{"compound": "PdIn", "space_group": "P4/mmm, #123", "system": "under +1% of biaxial strain in the (001) plane", "method": "GGA-PBE", "DOS within ~0.4 eV of EF [states/eV per atom]": 0.387}
{"compound": "BaN2 (010) surface", "space_group": "C2/c, #15", "system": "4.4 Å film", "method": "r²SCAN", "electron work function [eV]": 1.5}
{"compound": "ordered Sc0.5Al0.5N (11-20) surface", "space_group": "P3m1, #156", "system": "10.0 Å film", "method": "GGA-PBE", "electron affinity [eV]": 2.1}
{"compound": "SrMgScCd (110) surface", "space_group": "P4mm, #99", "system": "10.4 Å film", "method": "PW91", "electron work function [eV]": 3.2}
{"compound": "In3Ga2P2As3 (11-20) surface", "space_group": "R3m, #160", "system": "8.4 Å film", "method": "PBE+D3(BJ)", "E_vac − E_VBM [eV]": 5.0}
{"compound": "Ga4TeSe3", "space_group": "P2/m", "system": "sheet, 2 layers", "method": "HSE06@PBE", "calculated smallest direct gap [eV]": 2.067}
{"compound": "KO4Br (001) surface", "space_group": "I4_1/a, #88", "system": "9.8 Å film", "method": "GGA-PBEsol", "calculated electronic band gap [eV]": 3.2}
{"compound": "LaAgAl3", "space_group": "I4mm", "system": "Si substituting for Al (5-fold site), 1 in 27", "method": "PBE+D3(BJ)", "DOS within ~0.4 eV of EF [states/eV per atom]": 0.312}
{"compound": "NiCu2Al3", "space_group": "P2/m", "system": "neutral Al vacancy (next to 6 Cu and 2 Ni), 24-atom cell", "method": "GGA-PBE", "DOS within ~0.4 eV of EF [states/eV per atom]": 0.267}
{"compound": "NbZrTi2Si4", "space_group": "Pm, #6", "system": "Ge_Si (site 1 of 4), 12.5% Ge", "method": "GGA-PBE", "DOS within ~0.4 eV of EF [states/eV per atom]": 0.454}
{"compound": "BeZn4Se5", "space_group": "I-4m2, #119", "method": "GGA-PBE", "calculated electronic band gap [eV]": 1.5}
{"compound": "Cu3Pt", "space_group": "Pm-3m", "system": "Ag substituting for Cu, 1 in 24", "method": "vdW-DF", "remark": "doubtful: it includes the strain energy of another functional's geometry", "substitutional energy [eV]": 0.6}